Simulation summary

## O-vacancy defect in an a-In-Zn-O film composition of In:Zn = 5:1 (atomic), structure 5, 174 atoms per cell
HSE06 (relaxed in HSE06) + transition-state theory with r²SCAN prefactors results
remark: a learned potential made the glass; not checked against measurements; corrected for the glass's own relaxation
log10 of the defect diffusion coefficient in cm²/s for charge state +2 at 100 °C: -15.1
log10 of the defect diffusion coefficient in cm²/s for charge state +2 at 200 °C: -12.3
log10 of the defect diffusion coefficient in cm²/s for charge state +2 at 300 °C: -10.5
log10 of the defect diffusion coefficient in cm²/s for charge state +2 at 400 °C: -9.3

## interstitial H in amorphous InGaZnO4 (cooled at 3 K/ps), 168-atom sample no. 1
DD-PBE0 + transition-state theory with r²SCAN prefactors results
remark: a learned potential made the glass; the activation energy is too high, to judge by measurements; corrected for the glass's own relaxation
log10 of the defect diffusion coefficient in cm²/s for charge state +1 at 100 °C: -19.5
log10 of the defect diffusion coefficient in cm²/s for charge state +1 at 200 °C: -15.5
log10 of the defect diffusion coefficient in cm²/s for charge state +1 at 300 °C: -12.9
log10 of the defect diffusion coefficient in cm²/s for charge state +1 at 400 °C: -11.0

## O-vacancy defect in an a-In-Ga-O film composition of In:Ga = 1:5 (atomic), structure 3, 180 atoms per cell
HISS + transition-state theory with r²SCAN prefactors results
remark: a learned potential made the glass; not checked against measurements; corrected for the glass's own relaxation
log10 of the defect diffusion coefficient in cm²/s for charge state +2 at 100 °C: -29.2
log10 of the defect diffusion coefficient in cm²/s for charge state +2 at 200 °C: -23.2
log10 of the defect diffusion coefficient in cm²/s for charge state +2 at 300 °C: -19.3
log10 of the defect diffusion coefficient in cm²/s for charge state +2 at 400 °C: -16.6

## H_i in a-In-Zn-O (In:Zn = 2:1), structure 2, 168 atoms per cell
HISS + transition-state theory with r²SCAN prefactors results
remark: a learned potential made the glass; the activation energy is too high, to judge by measurements
log10 of the defect diffusion coefficient in cm²/s for charge state +1 at 100 °C: -20.1
log10 of the defect diffusion coefficient in cm²/s for charge state +1 at 200 °C: -15.9
log10 of the defect diffusion coefficient in cm²/s for charge state +1 at 300 °C: -13.2
log10 of the defect diffusion coefficient in cm²/s for charge state +1 at 400 °C: -11.3

## O-vacancy defect in an a-Ga-Zn-O film composition of Ga:Zn = 5:1 (atomic), structure 6, 174 atoms per cell
DD-PBE0 + transition-state theory with r²SCAN prefactors results
remark: a learned potential made the glass; not checked against measurements
log10 of the defect diffusion coefficient in cm²/s for charge state +2 at 100 °C: -26.6
log10 of the defect diffusion coefficient in cm²/s for charge state +2 at 200 °C: -20.9
log10 of the defect diffusion coefficient in cm²/s for charge state +2 at 300 °C: -17.3
log10 of the defect diffusion coefficient in cm²/s for charge state +2 at 400 °C: -14.7

## hydrogen interstitial (H_i) in a-In-Ga-Zn-O with In:Ga:Zn = 3:1:1, structure 2, 168 atoms per cell
DD-PBE0 + transition-state theory with r²SCAN prefactors results
remark: a learned potential made the glass; the activation energy is too high, to judge by measurements; the highest saddle's energy is only estimated
log10 of the defect diffusion coefficient in cm²/s for charge state +1 at 100 °C: -18.7
log10 of the defect diffusion coefficient in cm²/s for charge state +1 at 200 °C: -14.9
log10 of the defect diffusion coefficient in cm²/s for charge state +1 at 300 °C: -12.5
log10 of the defect diffusion coefficient in cm²/s for charge state +1 at 400 °C: -10.8

## V_O defect in amorphous In-Ga-Zn oxide, In/Ga/Zn = 10/1/1, structure 1, 177 atoms per cell
r²SCAN + transition-state theory results
remark: a learned potential made the glass; not checked against measurements
log10 of the defect diffusion coefficient in cm²/s for charge state +2 at 100 °C: -16.9
log10 of the defect diffusion coefficient in cm²/s for charge state +2 at 200 °C: -13.8
log10 of the defect diffusion coefficient in cm²/s for charge state +2 at 300 °C: -11.7
log10 of the defect diffusion coefficient in cm²/s for charge state +2 at 400 °C: -10.2

## interstitial H in amorphous In-Ga-Zn oxide (In:Ga:Zn = 2:3:1), 174-atom sample no. 6
DD-PBE0 + transition-state theory with r²SCAN prefactors results
remark: a learned potential made the glass; the activation energy is too high, to judge by measurements
log10 of the defect diffusion coefficient in cm²/s for charge state +1 at 100 °C: -20.4
log10 of the defect diffusion coefficient in cm²/s for charge state +1 at 200 °C: -16.6
log10 of the defect diffusion coefficient in cm²/s for charge state +1 at 300 °C: -14.1
log10 of the defect diffusion coefficient in cm²/s for charge state +1 at 400 °C: -12.3

## O-vacancy defect in an a-Ga-Zn-O film composition of Ga:Zn = 1:5 (atomic), structure 5, 150 atoms per cell
DD-PBE0 + transition-state theory with r²SCAN prefactors results
remark: a learned potential made the glass; not checked against measurements
log₁₀(D / cm² s⁻¹) at 100 °C for EF = E_CBM, including trapping at q = 0: -36.4
log₁₀(D / cm² s⁻¹) at 200 °C for EF = E_CBM, including trapping at q = 0: -28.8
log₁₀(D / cm² s⁻¹) at 300 °C for EF = E_CBM, including trapping at q = 0: -23.8
log₁₀(D / cm² s⁻¹) at 400 °C for EF = E_CBM, including trapping at q = 0: -20.3

## an O vacancy in amorphous In-Ga-Zn oxide (In:Ga:Zn = 1:2:1), 171-atom sample no. 5
DD-PBE0 + transition-state theory with r²SCAN prefactors results
remark: a learned potential made the glass; not checked against measurements; corrected for the glass's own relaxation
log10 of the defect diffusion coefficient in cm²/s for charge state +2 at 100 °C: -23.2
log10 of the defect diffusion coefficient in cm²/s for charge state +2 at 200 °C: -18.4
log10 of the defect diffusion coefficient in cm²/s for charge state +2 at 300 °C: -15.4
log10 of the defect diffusion coefficient in cm²/s for charge state +2 at 400 °C: -13.2

## V_O defect in amorphous In-Ga-Zn oxide, In/Ga/Zn = 1/1/2, structure 5, 162 atoms per cell
HISS + transition-state theory with r²SCAN prefactors results
remark: a learned potential made the glass; not checked against measurements
log₁₀(D / cm² s⁻¹) at 100 °C for EF = E_CBM, including trapping at q = 0: -32.4
log₁₀(D / cm² s⁻¹) at 200 °C for EF = E_CBM, including trapping at q = 0: -25.4
log₁₀(D / cm² s⁻¹) at 300 °C for EF = E_CBM, including trapping at q = 0: -20.9
log₁₀(D / cm² s⁻¹) at 400 °C for EF = E_CBM, including trapping at q = 0: -17.7

## O-vacancy defect in an a-In-Ga-O film composition of In:Ga = 2:1 (atomic), mean of the samples
HSE06 (relaxed in HSE06) + transition-state theory with r²SCAN prefactors results
remark: a learned potential made the glass; not checked against measurements
log₁₀(D / cm² s⁻¹) at 100 °C for EF = E_CBM, including trapping at q = 0: -18.7
log₁₀(D / cm² s⁻¹) at 200 °C for EF = E_CBM, including trapping at q = 0: -15.0
log₁₀(D / cm² s⁻¹) at 300 °C for EF = E_CBM, including trapping at q = 0: -12.5
log₁₀(D / cm² s⁻¹) at 400 °C for EF = E_CBM, including trapping at q = 0: -10.8

## hydrogen interstitial (H_i) in a-In-Ga-Zn-O with In:Ga:Zn = 4:2:3, mean of the samples
HSE06 + transition-state theory with r²SCAN prefactors results
remark: a learned potential made the glass; the activation energy is too high, to judge by measurements
log10 of the defect diffusion coefficient in cm²/s for charge state +1 at 100 °C: -20.1
log10 of the defect diffusion coefficient in cm²/s for charge state +1 at 200 °C: -16.0
log10 of the defect diffusion coefficient in cm²/s for charge state +1 at 300 °C: -13.3
log10 of the defect diffusion coefficient in cm²/s for charge state +1 at 400 °C: -11.4

## hydrogen interstitial (H_i) in a-In-Ga-Zn-O with In:Ga:Zn = 1:3:2, structure 4, 168 atoms per cell
HISS + transition-state theory with r²SCAN prefactors results
remark: a learned potential made the glass; the activation energy is too high, to judge by measurements; the highest saddle's energy is only estimated
log10 of the defect diffusion coefficient in cm²/s for charge state +1 at 100 °C: -18.8
log10 of the defect diffusion coefficient in cm²/s for charge state +1 at 200 °C: -15.2
log10 of the defect diffusion coefficient in cm²/s for charge state +1 at 300 °C: -12.8
log10 of the defect diffusion coefficient in cm²/s for charge state +1 at 400 °C: -11.1

## an O vacancy in amorphous Ga-Zn oxide (Ga:Zn = 2:1), mean over samples
HSE06 (relaxed in HSE06) + transition-state theory with r²SCAN prefactors results
remark: a learned potential made the glass; not checked against measurements
log10 of the defect diffusion coefficient in cm²/s for charge state +2 at 100 °C: -22.6
log10 of the defect diffusion coefficient in cm²/s for charge state +2 at 200 °C: -18.1
log10 of the defect diffusion coefficient in cm²/s for charge state +2 at 300 °C: -15.2
log10 of the defect diffusion coefficient in cm²/s for charge state +2 at 400 °C: -13.1

## hydrogen interstitial (H_i) in a-In-Ga-Zn-O with In:Ga:Zn = 3:2:1, structure 3, 174 atoms per cell
DD-PBE0 + transition-state theory with r²SCAN prefactors results
remark: a learned potential made the glass; the activation energy is too high, to judge by measurements
log10 of the defect diffusion coefficient in cm²/s for charge state +1 at 100 °C: -20.2
log10 of the defect diffusion coefficient in cm²/s for charge state +1 at 200 °C: -16.0
log10 of the defect diffusion coefficient in cm²/s for charge state +1 at 300 °C: -13.2
log10 of the defect diffusion coefficient in cm²/s for charge state +1 at 400 °C: -11.2

## hydrogen interstitial (H_i) in a-In-Ga-Zn-O with In:Ga:Zn = 2:1:3, mean of the samples
HISS + transition-state theory with r²SCAN prefactors results
remark: a learned potential made the glass; the activation energy is too high, to judge by measurements
log₁₀(D / cm² s⁻¹) at 100 °C for EF = E_CBM, including trapping at q = -1: -20.2
log₁₀(D / cm² s⁻¹) at 200 °C for EF = E_CBM, including trapping at q = -1: -16.2
log₁₀(D / cm² s⁻¹) at 300 °C for EF = E_CBM, including trapping at q = -1: -13.5
log₁₀(D / cm² s⁻¹) at 400 °C for EF = E_CBM, including trapping at q = -1: -11.7

## hydrogen interstitial (H_i) in a-In-Ga-Zn-O with In:Ga:Zn = 2:2:1, structure 5, 168 atoms per cell
r²SCAN + transition-state theory results
remark: a learned potential made the glass; the activation energy is too high, to judge by measurements
log10 of the defect diffusion coefficient in cm²/s for charge state +1 at 100 °C: -15.9
log10 of the defect diffusion coefficient in cm²/s for charge state +1 at 200 °C: -12.8
log10 of the defect diffusion coefficient in cm²/s for charge state +1 at 300 °C: -10.8
log10 of the defect diffusion coefficient in cm²/s for charge state +1 at 400 °C: -9.5

## V_O defect in amorphous In-Ga-Zn oxide, In/Ga/Zn = 1/3/6, mean of the samples
HISS + transition-state theory with r²SCAN prefactors results
remark: a learned potential made the glass; not checked against measurements
log₁₀(D / cm² s⁻¹) at 100 °C for EF = E_CBM, including trapping at q = 0: -32.6
log₁₀(D / cm² s⁻¹) at 200 °C for EF = E_CBM, including trapping at q = 0: -25.9
log₁₀(D / cm² s⁻¹) at 300 °C for EF = E_CBM, including trapping at q = 0: -21.5
log₁₀(D / cm² s⁻¹) at 400 °C for EF = E_CBM, including trapping at q = 0: -18.4

## V_O defect in amorphous In-Ga-Zn oxide, In/Ga/Zn = 2/1/1, structure 1, 171 atoms per cell
r²SCAN + transition-state theory results
remark: a learned potential made the glass; not checked against measurements; corrected for the glass's own relaxation
log10 of the defect diffusion coefficient in cm²/s for charge state +2 at 100 °C: -20.7
log10 of the defect diffusion coefficient in cm²/s for charge state +2 at 200 °C: -16.6
log10 of the defect diffusion coefficient in cm²/s for charge state +2 at 300 °C: -13.8
log10 of the defect diffusion coefficient in cm²/s for charge state +2 at 400 °C: -11.9

## interstitial H in amorphous Ga2O3, 180-atom sample no. 4
r²SCAN + transition-state theory results
remark: a learned potential made the glass; the activation energy is too high, to judge by measurements
log10 of the defect diffusion coefficient in cm²/s for charge state +1 at 100 °C: -16.6
log10 of the defect diffusion coefficient in cm²/s for charge state +1 at 200 °C: -13.5
log10 of the defect diffusion coefficient in cm²/s for charge state +1 at 300 °C: -11.6
log10 of the defect diffusion coefficient in cm²/s for charge state +1 at 400 °C: -10.2

## interstitial H in amorphous Ga-Zn oxide (Ga:Zn = 1:1), 162-atom sample no. 7
HSE06 + transition-state theory with r²SCAN prefactors results
remark: a learned potential made the glass; the activation energy is too high, to judge by measurements
log10 of the defect diffusion coefficient in cm²/s for charge state +1 at 100 °C: -18.9
log10 of the defect diffusion coefficient in cm²/s for charge state +1 at 200 °C: -15.2
log10 of the defect diffusion coefficient in cm²/s for charge state +1 at 300 °C: -12.8
log10 of the defect diffusion coefficient in cm²/s for charge state +1 at 400 °C: -11.1

## hydrogen interstitial (H_i) in a-In-Ga-Zn-O with In:Ga:Zn = 5:1:6, structure 7, 162 atoms per cell
HSE06 + transition-state theory with r²SCAN prefactors results
remark: a learned potential made the glass; the activation energy is too high, to judge by measurements
log10 of the defect diffusion coefficient in cm²/s for charge state +1 at 100 °C: -16.3
log10 of the defect diffusion coefficient in cm²/s for charge state +1 at 200 °C: -13.2
log10 of the defect diffusion coefficient in cm²/s for charge state +1 at 300 °C: -11.2
log10 of the defect diffusion coefficient in cm²/s for charge state +1 at 400 °C: -9.8

## O-vacancy defect in an a-In-Ga-O film composition of In:Ga = 3:1 (atomic), structure 3, 180 atoms per cell
HSE06 (relaxed in HSE06) + transition-state theory with r²SCAN prefactors results
remark: a learned potential made the glass; not checked against measurements
log₁₀(D / cm² s⁻¹) at 200 °C for EF = E_CBM, including trapping at q = 0: -14.8
log₁₀(D / cm² s⁻¹) at 300 °C for EF = E_CBM, including trapping at q = 0: -12.4